DFT results

SeS (space group P1, triclinic) by r2SCAN+rVV10 → stiffness matrix element C11 18.5 GPa, stiffness matrix element C12 8.0 GPa, stiffness matrix element C13 17.7 GPa, stiffness matrix element C22 16.8 GPa, stiffness matrix element C23 16.2 GPa, stiffness matrix element C33 102 GPa